At the ωB97M-V//ωB97X-D3(BJ) level, the gas-phase dissociative electron attachment e⁻ + GeCl3(NHtBu) → GeCl2(NHtBu) + Cl⁻ (remark: not checked against measurements) shows a thermochemical threshold energy at 0 K of 0.27 eV.
According to HSE06, carbon-site silver (Ag$_{\mathrm{C}}$) in 4H-silicon carbide (Wyckoff 2b site, 4-fold coordinated by Si, mean neighbour distance 1.88 Å) (remark: less sure for a partly filled d or f shell; the host's gap may be too narrow) has a transition level above valence band (+3/+2) of 1.10 eV and a transition level below conduction band (+3/+2) of 2.04 eV.
At the RPBE//r2SCAN+rVV10 level, the reaction SiH4(g) + Cl* → SiH3* + HCl(g) (exchange with a surface group; the two bonds swap partners) at a surface Ge atom on Cl-covered Ge(111) (1.25 nm² supercell) (remark: not checked against measurements) shows an adsorption energy before reaction (negative if bound) of 0.07 eV, a reaction energy (from the separated reactants to the separated products) of 0.29 eV, a reaction energy (from the separated reactants to the adsorbed products, before desorption) of 0.32 eV and a desorption energy of the gaseous product of -0.03 eV.
According to HSE06 on r2SCAN geometries, substitutional Te on the As site at the Ga-core 90° Shockley partial in cubic GaAs (gallium arsenide) (No. 216) (Burgers vector 1/6⟨112⟩, line along ⟨110⟩, glide plane (111), core structure: glide set, with the double-period reconstruction, one defect per 16.0 Å of line) (remark: not checked against measurements) has a most stable charge state (at the core, Fermi level at mid-gap) of 1 e and a most stable charge state (in the bulk, Fermi level at mid-gap) of 1 e.
According to RPBE//rev-vdW-DF2, N$_2$H$_4$* → NH$_2$NH* + H* on Mo(110) already carrying 7.1 × 10¹⁴ NH/cm² (supercell area of 1.12 nm²) (remark: the layer has a lower arrangement that the search missed; the layer rearranges into a higher form than its reference, and a lower one may exist; the search may have missed a lower arrangement of the layer) has an activation barrier from the adsorbed reactant of 0.75 eV and an energy of the transition state less that on the clean surface, both relative to the gas of 0.81 eV.
According to HISS, V_O with 2 added H near the m-HfO$_2$(001)/a-SiO$_2$ interface (within monoclinic HfO$_2$, 1.5 Å away from interface no. 1) (remark: one site in one model; a metastable level in HSE06; the passivant doesn't stay bonded at the defect; includes a wider rearrangement of the stack; its depth differs with its charge; the same calculation in HSE06 missed its lab check) has a transition level above valence band of monoclinic HfO2 (+4/+3) of 3.66 eV.
According to RPBE, B at the coincidence heterointerface of Ir(111) on Si-terminated 3C-SiC(111) (solute coverage 1 atom per 0.77 nm², 4:3 coincidence cell, 30° rotation, SiC strained 1.9% and 1.9%) (remark: the same calculation in r2SCAN missed its lab check; an idealized interface, with no sites tried inside the SiC; the conductor would break within itself first; includes a transfer of charge that parted faces wouldn't have) has a Rice-Wang change in the work of separation per solute atom (negative if embrittling) (solute on the SiC fracture surface) of -0.30 eV.
According to ωB97M-V/SMD//B3LYP-D4, the aqueous HO$_2$⁻ etch step that breaks the Ti-O bond of the TiO$_2$ model cluster Ti(OH)$_3$-OTi(OH)$_3$ but not the etchant's O-O bond (explicit solvation by 3 further H2O, 1 mol dm⁻³ etchant, mechanism in which the metal first coordinates the new ligand) (remark: this method missed its lab check; includes the metal's uptake of water; the metal may hold too few waters; forms with a further bridge, which can be much lower, were left out) has an electronic energy of the reactant complex relative to the separated reactants of -130.8 kJ/mol, an electronic energy of the first transition state relative to the separated reactants (Ti-O forms) of -111.8 kJ/mol, an electronic energy of the first intermediate relative to the separated reactants (with the bond whole and a new group other than water on the metal) of -119.9 kJ/mol, an electronic energy of the second transition state relative to the separated reactants (H transfer) of -102.3 kJ/mol, an electronic energy of the second intermediate relative to the separated reactants (with the bond whole and a new group other than water on the metal) of -137.6 kJ/mol and an electronic energy of the third transition state relative to the separated reactants (Ti-O forms and 2 H transfers) of -130.2 kJ/mol.
According to ωB97M-V//ωB97X-D3(BJ), the O⁻ + CrOCl(NH$_2$) dissociation channel of isolated CrO$_2$Cl(NH$_2$)⁻ (remark: not checked against measurements; unsure, as CCSD(T) disagrees; the double hybrid and the other functionals disagree) has a dissociation energy at 0 K of 5.60 eV.
At the optB86b-vdW on r2SCAN geometries level, solute Ta atoms in cubic TiN (titanium nitride) (No. 225) (chemical potentials bounded by the elemental phases or spontaneous vacancy formation, competing compounds not considered) (remark: not checked against measurements; this route is in doubt) shows an equilibrium activation energy of diffusion as an interstitial, from its most stable site (Ti-rich) of 11.84 eV and an equilibrium activation energy of diffusion as an interstitial, from its most stable site (N-rich) of 14.35 eV.
At the LAK on r2SCAN geometries level, an O atom (bonded to 2 In and 1 Ga; to 3 In and 1 Ga without the defect; 2.63 Å from the defect) at an O vacancy holding one H (charge -1; as H on metal; the missing O was bonded to 2 In and 2 Ga; nearest metals Ga at 2.0 Å, In at 2.2 Å, In at 2.4 Å, Ga at 2.5 Å and Ga at 3.3 Å) in amorphous oxide of In and Ga in the atomic ratio 3:1 (remark: such values missed their lab check; a learned potential made the glass; it may ionize in a larger cell; metals trap two of the electrons, and in HSE06 such forms are almost never as stable as charge +1; includes a lasting rearrangement of the glass) shows a quadrupole coupling C_Q of ¹⁷O of -3.19 MHz.
According to transition-state theory on optB88-vdW//r2SCAN+rVV10, the reaction O-H* + Hf(MeCp)2Me(OMe) → O-Hf(MeCp)2(OMe)* + CH4 (Hf(MeCp)2Me(OMe) = methoxo(methyl)bis(methylcyclopentadienyl)hafnium) on m-ZrO$_2$($\bar{1}$11) hydroxylated with 4.5 bridging OH nm⁻² (1.33 nm² supercell, gas pressure 10 Pa) (remark: r2SCAN+rVV10 missed its lab check on sticking probabilities; includes a rearrangement of the surface; other bonds change too; with estimated vibrations) has a log10 of the rate constant of the reaction from the adsorbed state in s⁻¹ (250 °C) of 8.3.